## CsMgScSe2S (P2/m)
HSE06 results
computed bandgap: 1.96 eV

## Si9N11 (P6/m)
HSE06 results
computed bandgap: 3.54 eV

## AgVO4 (silver vanadium oxide) (C2/c, #15)
r2SCAN+U results
rigidity modulus: 9 GPa
Young's modulus of elasticity: 22 GPa

## InAlSe2 (indium aluminum selenide) (C2/c, #15)
HSE06 results
computed minimum direct energy gap: 1.73 eV

## La2Ir2O7 (lanthanum iridium oxide) (Pnnm, #58), neutral O-site vacancy
r²SCAN results
change in net magnetic moment per vacancy: 0.16 Bohr magnetons

## CaAgP (P63/mmc), (10-11) surface
r²SCAN results
remark: on (10−11), with the saddle 0.06 eV below the gas
r2SCAN activation energy for NH3 dissociation from the gas phase: 0.00 eV

## Si9O4N6 (Cm)
HSE06 results
computed bandgap: 1.30 eV

## Ni4Zn2AlGe (nickel zinc aluminum germanide) (I4/mmm, #139)
r²SCAN results
ρ: 8.23 g/cm³
energy relative to competing phases: 29 meV/atom
cohesive energy per atom: 3.95 eV per atom
D(EF): 0.49 per eV per atom

## KCa4Hg2TlC16 (C2/m, #12)
r2SCAN+rVV10 results
mean atomic volume: 15.5 Å^3/atom

## 1T-MnO2 (P-3m1), (0001) surface, slab: large
the study of adsorption in HSE06 (starting from r2SCAN's structures) results
HSE06-calculated hydrogen adsorption energy ΔE_H: -0.93 eV

## TiMo3C3 (titanium molybdenum carbide) (Pmma, #51), (001) surface plane
RPBE results
Ead of H using RPBE: -0.02 eV
ΔE_ads(OH) at the RPBE level: -0.15 eV
difference in adsorption energy (H minus OH) calculated with the RPBE functional: 0.13 eV

## V4Au2C3 (vanadium gold carbide) (R-3m, #166)
r²SCAN results
formation energy: -0.46 eV per atom

## RbMgAs (P4/nmm), Li on Mg's site
the study of a defect (r2SCAN, against HSE06's band edges, with one trapped carrier's self-interaction removed) results
energy of formation of the defect with the Fermi energy at the gap centre, in the growth limit that favours it: 0.07 eV

## InAlO3 (indium aluminum oxide) (P63/mmc, #194)
r²SCAN results
ρ: 5.80 g/cm³
cohesive energy per atom: 5.42 eV per atom

## Li2ThI6 (P-31m)
HSE06 results
computed bandgap: 3.75 eV

## Cu4Hf3O8 (copper hafnium oxide) (R-3m, #166)
r²SCAN results
mean atomic volume: 13.9 Å^3/atom

## Y2PtTe2 (yttrium platinum telluride) (Pnma, #62)
r2SCAN+rVV10 results
mean atomic volume: 27.4 Å^3/atom

## K2Ba3F8 (potassium barium fluoride) (P-3m1, #164)
r2SCAN+rVV10 results
formation energy: -3.79 eV per atom

## Li4Ag5CuCd4In8Ga2S24 (P-4)
DD-r2SCANH with spin-orbit coupling results
DD-r2SCANH minimum direct gap minus fundamental gap: 0.08 eV

## Cs2Ge2SiO7 (C2/c, #15)
r2SCAN+rVV10 results
ρ: 4.41 g/cm³
cohesive energy per atom: 5.10 eV per atom

## Cs6RbSiAs7S15 (P1, #1)
r2SCAN+rVV10 results
mean atomic volume: 30.8 Å^3/atom

## Zn2SnGeAs4 (I-4)
the study of doping limits (r2SCAN, against HSE06's band edges) results
n-type dopability limit below the conduction-band minimum (CBM): -0.13 eV
Fermi-level limit for hole doping, measured upward from the top of the valence band: -0.28 eV

## PdTe3 (R-3m)
r²SCAN results
ρ: 7.71 g/cm³
energy relative to competing phases: 70 meV/atom
cohesive energy per atom: 2.91 eV per atom
D(EF): 0.57 per eV per atom

## Y11PaTa3MoO28 (P2)
r²SCAN results
mean atomic volume: 13.2 Å^3/atom